Crystal & Functional & Remark & Hopping diffusion barrier E$_{hop}$ along the lowest-barrier direction [eV] \\
\hline
Na/W(110) (single adatom) & r²SCAN+rVV10 & this method missed its lab check on barriers & 0.043 \\